Simulation summary

CaAg₂In₂ [Fmmm, no. 69], Zr(Ca), site fraction 1/6 | r2SCAN meta-GGA | mean density of states in a window of roughly ±0.4 eV centred on EF 0.404 states/eV per atom
pyrite-type PbO2 [Pa-3], (001) surface, 5.4 Å film | r2SCAN+rVV10 | EA 6.81 eV
2H-BaNiO3 [P63/mmc], Na substituting for Ba, 1 in 6 | HSE06 hybrid DFT | calculated maximum bandgap in the neighbourhood of the Fermi energy 3.035 eV | calculated occupied-unoccupied gap 0.000 eV
Zn₄Si₃GeO₁₂ [Cm, no. 8] | r2SCAN meta-GGA | average volume per atom 12.5 Å3/atom
Ca₂RuH₆ (111) surface [Fm-3m, no. 225], 8.2-Å-thick slab | evGW0@r2SCAN (remark: doubtful) | calculated direct band gap 4.537 eV
ordered Hf₀.₇₅Ti₀.₂₅Al₂ [R3m, no. 160] | PBEsol+DMFT | maximum long-time d-shell magnetic moment in the paramagnetic phase 0.160 μ_B | maximum instantaneous local moment of a d shell 1.633 μ_B
K2SrCd2O4 [C2/m], (010) surface, 3.7 Å film | DFT (PBEsol) | EA 1.67 eV
Ti₄C₃O [Cmmm, no. 65], Vac(O)⁰, 32-atom supercell | r2SCAN+D3(BJ) | mean density of states in a window of roughly ±0.4 eV centred on EF 0.296 states/eV per atom
NiSi, thin (001)-oriented layer, t ≈ 8 Å, outermost Ni atoms replaced with Pt | HSE06 hybrid DFT | mean density of states in a window of roughly ±0.2 eV centred on EF 0.237 states/eV per atom
Li₃VS₃Se [R3m, no. 160] | SCAN | threshold energy for strong absorption (10 per micrometer) 2.429 eV | optical reflectivity at a wavelength of 589 nm 19.03 % | 589 nm refractive index 2.547 | k at 589 nm 0.000 | 193 nm refractive index 1.394 | k at 193 nm 0.135
RhGeTe [Pbca, no. 61], P(Te), site fraction 1/8 | r2SCAN+D3(BJ)-ATM+SOC (remark: doubtful) | ΔE_sub 1.00 eV
VRh (101) surface [P4/mmm, no. 123], 4.3-Å-thick slab | MS-B86bl (remark: doubtful: the cells may differ in a second way, such as a distortion that only some of them made, so their differences needn't come from the stated change) | surface energy 2.38 J m⁻²
Ca₅PdAg₄ (101) surface [P4/mmm, no. 123], 7.1-Å-thick slab | r2SCAN meta-GGA | average distance from each atom to its closest neighbor 2.969 Å | geometric slab thickness excluding atomic radii 6.186 Å | shortest interatomic distance d_min 2.727 Å
SrPtZn [Pnma, no. 62], Cd(Zn), 12.5% Cd substitution | r2SCAN meta-GGA | cell parameter a 7.445 Å | length of lattice vector b 4.533 Å | lattice parameter c 7.849 Å | ⟨d⟩ from the doped site to its 4 NNs 2.810 Å | change in average atomic volume 1.502 %
Hf₂FeIr [Fm-3m, no. 225], Zr(Hf), site fraction 1/16 | PET-OMat-S (machine-learned potential) | ΔE_sub 0.23 eV
cubic HfV₂O₇ [Pa-3, no. 205] | optB88-vdW (remark: doubtful: it includes the strain energy of another functional's geometry) | ΔEf -2.94 eV per atom
Y₄Ga₂O [I4/mmm, no. 139] | BEEF-vdW (remark: doubtful: it includes the strain energy of another functional's geometry) | ΔEf -1.20 eV per atom
Co₄Ni₅ (100) surface [I4/mmm, no. 139], 3.7-Å-thick slab | r2SCAN meta-GGA | magnetic moment 1.34 μB/atom
Sc₄Sn₂S₇N [Immm, no. 71], two widely spaced dopants | DFT (PBEsol) (remark: doubtful) | binding energy Eb of the defect pair (negative for attraction) 0.388 eV
Rb₃CrH₆ [Fm-3m, no. 225] | r2SCAN meta-GGA | electron effective mass m* 0.62 m₀
MgNi₄P₂ [R-3m, no. 166] | PBEsol+DMFT | maximum long-time d-shell magnetic moment in the paramagnetic phase 0.079 μ_B | maximum instantaneous local moment of a d shell 0.987 μ_B | quasiparticle mass renormalisation 1.267
AgAl₃As₂Se₂ [P-4m2, no. 115], I(Se), 25% I substitution | HSE06 hybrid DFT | calculated maximum bandgap in the neighbourhood of the Fermi energy 0.640 eV | calculated occupied-unoccupied gap 0.000 eV
Sn2SiSe2S2 [Cm] | PET-OMAD-S (machine-learned potential) | ΔEf -0.46 eV per atom
Cs₄CuNi₃As₄ [P1, no. 1] | r2SCAN meta-GGA | mean density of states in a window of roughly ±0.4 eV centred on EF 0.589 states/eV per atom | formation energy referenced to the C2/m phases of CsCuAs and CsNiAs 1.364 meV atom⁻¹